First-principles data

Ti2Ni3Si4 in Cmce, (110) slab, slab thickness = 7.0 Å / HSE06 hybrid DFT / work function 4.6 eV
BaCu2Sb2 in P4/nmm, (100) slab, slab thickness = 4.6 Å / DFT-LDA / work function 3.8 eV
beta′-TiNi2Al, (110) slab, slab thickness = 8.2 Å / GGA-PBEsol / work function 4.3 eV
Ni6Zn8Ga in R-3, (10-11) slab, slab thickness = 11.1 Å / r2SCAN+rVV10 / work function 4.4 eV
Sc2IrCo in Fm-3m, (110) surface, 4.4 Å film / HISS (remark: doubtful) / work function 3.3 eV
UCu2P2 in P-3m1, (11-20) slab, slab thickness = 3.8 Å / DFT-LDA / work function 4.0 eV
Pd5SnSe2, sheet / GGA-PBEsol / work function 4.8 eV
PtCu2, (001) slab, thickness ~11 Å, Ag replacing the outermost Cu atoms / HSEsol / work function 5.2 eV
PtCu3 in I4/mmm, (100) slab, slab thickness = 3.7 Å / GGA-PBEsol / work function 5.0 eV
TiNbCN in C2/m, (100) slab, slab thickness = 8.7 Å / GGA-PBEsol / work function 3.3 eV
Pd2AgSb in Fm-3m, (110) slab, slab thickness = 6.8 Å / r2SCAN meta-GGA / work function 4.7 eV
TaSnSe2 in P-6m2, (11-20) surface, 8.5 Å film / HSE06 hybrid DFT / work function 4.2 eV
La2PdCu in Amm2, (010) surface, 3.9 Å film / GGA-PBEsol / work function 2.6 eV
Pd4Au5, (001) film, about 12 Å thick ({100} on the underlying cubic axes), with Ag for the outermost Au / r2SCAN meta-GGA / work function 4.8 eV
HfNbSnS6 in P312, sheet, 2 layers / HSE06+D3(BJ) (remark: doubtful: the k-mesh, or the interpolation on it, may be too coarse) / work function 5.8 eV
TiVMoCo in P4mm, (110) slab, slab thickness = 8.5 Å / optB86b-vdW / work function 4.6 eV
Sr3Cu2In4 in C2/m, (110) slab, slab thickness = 8.6 Å / HSE06 hybrid DFT (remark: doubtful: the cells may differ in a second way, such as a distortion that only some of them made, so their differences needn't come from the stated change) / work function 3.2 eV
GaSb in R-3m, (10-11) surface, 11.1 Å film / HSE12s / work function 4.6 eV [experiment: GaSb (cubic, F-43m): work function = 4.76 eV (300 K)]
ScNbRuRh in F-43m, (110) surface, 11.2 Å film / GGA-PBEsol / work function 4.3 eV
NiCuAl in Cmcm, (010) surface, 11.7 Å film / GGA-PBEsol / work function 4.7 eV
NiCu3 in P-6m2, (11-20) slab, slab thickness = 7.5 Å / DFT-LDA / work function 4.4 eV
Ge6SiC in Cm, (010) slab, slab thickness = 5.6 Å / r2SCAN meta-GGA / work function 5.0 eV
Ir8Rh, (100) film, about 8 Å thick ({110} on the underlying cubic axes), with Co for the outermost Ir / vdW-DF-cx / work function 4.6 eV
ZrNbCGe in P-3m1, (11-20) surface, 8.1 Å film / r2SCAN+rVV10 / work function 3.7 eV